Calculated properties

[PBEsol ΔSCF on r²SCAN geometries] beta-Ga2O3 in C2/m, Ca on Ga's site next to Ge on Ga's site, charge 0, on the Ga site with 6 O at 1.94 to 2.07 Å and the Ga site with 4 O at 1.84 to 1.87 Å, atom: Ca with 6 O at 2.20 to 2.31 Å, part of the defect (remark: such values missed their lab check, which had only other elements): Ca 2p XPS chemical shift vs. Ca on the Ga site (q = -1) = 0.47 eV